First-principles data

| Compound | Space group | System | Functional | Remark | Result |
|---|---|---|---|---|---|
| AlCl3 adsorbed on bare tetragonal SrTiO3(001), TiO2-ended | - | coverage 0.83 per nm², intact | ωB97M-V//r2SCAN+rVV10 | not checked against measurements; partly dissociated, with a bond stretched by over 18%; the real surface's reconstruction is left out | ΔE_ads relative to ½ Al2Cl6(g) -3.48 eV |
| gaseous Ru(PhEt) | - | PhEt: ethylbenzene | ωB97X-V | - | μ 0.59 D |
| LuNiAl2 intermetallic | Cmcm | DFT-r2SCAN optimised structure, a_0 < c_0 < b_0 | r²SCAN | - | (ρ₀λ)_a, constant mean free path 11.6 ×10⁻¹⁶ Ω m²; ρ₀λ product along b (constant mean free path approximation) 18.5 ×10⁻¹⁶ Ω m²; ρ₀λ product along c (constant mean free path approximation) 25.1 ×10⁻¹⁶ Ω m²; resistivity × mean free path (constant MFP, based on direction-averaged conductivity) 16.7 ×10⁻¹⁶ Ω m² |
| amorphous 1:1:2 indium-gallium-zinc oxide | - | Zn atom (neighbours O at 1.95, 2.00 and 2.03 Å; H at 1.69 Å; nearest metal In at 2.85 Å; 1.69 Å from the defect) at interstitial H (charge -1; as H on metal; nearest metals Zn at 1.7 Å, In at 1.9 Å, Ga at 2.9 Å, Zn at 3.4 Å and Zn at 3.5 Å) | HSE06 on r2SCAN geometries | such values missed their lab check; a learned potential made the glass; usually not the lowest form at this charge | ⁶⁷Zn quadrupolar coupling constant C_Q 22.0 MHz; electric field gradient asymmetry parameter 0.50 |
| indium gallium zinc oxide (InGaZnO4) | P2/m | Zn_Ga, Ga and Zn ordered in rows, charge 0, spin 1/2, about Cs symmetry, nucleus: O with 1 Zn at 2.00 Å and 3 In at 2.16 to 2.17 Å, 2.89 Å from the atom with the most spin, mean of 2 alike | DD-PBE0 on HSE06 geometries | the sign means little, as η is near 1 | ¹⁷O quadrupolar coupling constant C_Q -0.55 MHz |
| clean (0001) surface of ruthenium | - | C atom (in CH3Zn; bonded to 3 H and Zn) of reacted ZnMe2 (split into CH3Zn (on Ru) and CH3 (on Ru)), adsorbed at an areal density of 0.99/nm² | PBEsol ΔSCF on r2SCAN+rVV10 geometries | its lab check passed, but had no case like this; other products may be lower; a charge-transfer final state, so the main line may lie higher | C 1s BE (vs. E_F, one-point calibration to experiment) 282.91 eV |
| SiF3I(ads) → SiF2I(ads) + F(ads) on Si-terminated NiSi2(111) | - | - | harmonic transition-state theory on optB88-vdW//rev-vdW-DF2 | the same calculation in rev-vdW-DF2 missed its lab check on barriers; the path may rise further; only an estimate, as no saddle converged | base-10 logarithm of the forward reaction rate constant in s⁻¹ at 200 °C 7.4; base-10 logarithm of the forward reaction rate constant in s⁻¹ at 300 °C 8.2; base-10 logarithm of the forward reaction rate constant in s⁻¹ at 400 °C 8.8; 300 °C reverse rate constant per site at unit coverages, log10(k/s⁻¹) 2.0; log10 of the reaction probability per incident gas molecule at 300 °C -4.6 |
| F atom loss from gaseous RuO2F2 to form RuO2F | - | - | CCSD(T)//ωB97X-D3(BJ) | not checked against measurements; some of this molecule's thresholds have a large triples correction | 0 K bond dissociation energy 3.06 eV |
| dissociation of adsorbed Si2H6 into adsorbed SiH3SiH2 and H on O-precovered Mo(110) (10.7 O atoms per nm²) | - | supercell area of 1.12 nm² | harmonic transition-state theory on optB88-vdW//rev-vdW-DF2 | the same calculation in rev-vdW-DF2 missed its lab check on clean surfaces' barriers; the layer rearranges into a higher form than its reference, and a lower one may exist; an adsorbate has partly split; an adsorbed state may be short-lived; it may split as it lands; the layer has a lower arrangement that the search missed; the barrier may be too low, as DFT didn't follow the whole path | base-10 logarithm of the forward reaction rate constant in s⁻¹ at 200 °C 10.5; base-10 logarithm of the forward reaction rate constant in s⁻¹ at 300 °C 11.1; base-10 logarithm of the forward reaction rate constant in s⁻¹ at 400 °C 11.5 |
| fluorine substituting for oxygen in amorphous indium gallium zinc oxide (In:Ga:Zn = 1:3:6) | - | O site with Ga–O = 1.84 Å and Zn–O = 1.99, 2.01, 2.07 Å before defect formation, E_F = E_CBM, chemical potentials from ½F2 and ½O2 | DD-PBE0 | a learned potential made the glass; not checked against measurements; one site in one model | E_form, charge state +1 -0.15 eV; E_form, charge state -1 0.09 eV |
| PtAl2 | No. 225 | Cl at the Pt position | PBEsol + defect scattering theory | not checked against measurements | dilute-limit defect resistivity per at.% 14.0 μΩ cm per at.% |
| Si–Br bond rupture by F⁻(aq) in the post-halogen-etch silicon model cluster SiH(SiH3)2–Br | - | 3 additional explicit H₂O, etchant at 1 mol L⁻¹, associative reaction path | ωB97M-V/SMD//B3LYP-D4 | this method missed its lab check; no saddle was found, so a constrained structure stands in for it | electronic energy of transition state 1 (silicon–fluorine bond formation) referenced to the infinitely separated reactants -28.7 kJ/mol; ΔE_elec of the Si–Br bond-breaking transition state TS2 vs. separated reactants -78.5 kJ/mol |